DFT results

Formula  Symmetry  Method  Remark  Result
Cs4PdPtH4  Cmmm, no. 65  r2SCAN+SOC  -  hole mass (harmonic mean over directions) 0.988 m_e; energy of mixing from Cs2PdH2 and Cs2PtH2 in the I4/mmm structure -0.452 meV/atom
BeCd2SSe2  P3m1, no. 156  mTASK  -  hole mass (harmonic mean over directions) 0.482 m_e
trigonal K2SiH6  -  LDA  -  hole mass (harmonic mean over directions) 0.737 m_e; shear modulus (Hill average) 18.71 GPa; Young's modulus (Hill average) 45.95 GPa; elastic constant C11 66.88 GPa; elastic constant C12 16.52 GPa
Sc2S2Te  Immm  PBEsol  -  hole mass (harmonic mean over directions) 0.249 m_e; shear modulus (Hill average) 32.22 GPa; Young's modulus (Hill average) 80.45 GPa; Poisson's ratio (Hill average) 0.249; longitudinal speed of sound in a polycrystal 4.985 km/s
K2SnSeTe  P21/m  r2SCAN+rVV10  -  hole mass (harmonic mean over directions) 0.418 m_e
Ga2Al4P3As3  P-4m2, no. 115  SOGGA  -  hole mass (harmonic mean over directions) 0.256 m_e
KNaLi2Se2  P4mm  r2SCAN+D3(BJ)  doubtful  hole mass (harmonic mean over directions) 0.791 m_e
KLiO  I4/mmm, no. 139  AK13  doubtful  hole mass (harmonic mean over directions) 5.111 m_e